r²SCAN predicts that hafnium impurity atoms dissolved in AuAl2 in Fm-3m, no. 225 (Δμi ≤ 0 and vacancy E_f ≥ 0 as the only bounds on the rich limits, no limits from other compounds) (remark: this method missed its lab check) has an equilibrium Ea for Al-vacancy-assisted diffusion from the ground-state site, Au-rich of 2.16 eV and a Q (V_Al mechanism, equilibrium, Al-rich, from the most stable site) of 2.89 eV.
RPBE on r2SCAN geometries predicts that dissolved Mn in RhAl in Pm-3m (rich limits set by the pure elements or spontaneous vacancies, ignoring other compounds) (remark: the same calculation in r2SCAN missed its lab check) has an equilibrium Ea for Al-vacancy-assisted diffusion from the ground-state site, Rh-rich of 2.46 eV and a Q (V_Al mechanism, equilibrium, Al-rich, from the most stable site) of 5.15 eV.
r²SCAN gives dissolved Ir in RuAl in Pm-3m (rich limits set by the pure elements or spontaneous vacancies, ignoring other compounds) (remark: this method missed its lab check; this route is in doubt) an equilibrium Ea for Al-vacancy-assisted diffusion from the ground-state site, Ru-rich of 7.13 eV and a Q (V_Al mechanism, equilibrium, Al-rich, from the most stable site) of 11.41 eV.